| compound | space group | system | theory | remark | harmonic average of the effective mass of holes over crystal directions [m₀] |
|---|---|---|---|---|---|
| NaLaTi2O6 | P4/mmm | - | DFT-LDA | doubtful | 1.183 |
| MgCdZn$_4$Se$_6$ | P3m1 | -2.25% strain applied along the [1$\bar{1}$00] axis | MS-PBEl | - | 0.422 |
| In$_3$Al$_3$As$_4$P$_2$ | Cm | under 0.5 GPa | r²SCAN | - | 0.256 |
| C$_{16}$H$_{12}$Te$_2$ | P2$_1$ | - | r2SCAN+D3(BJ)-ATM | - | 2.711 |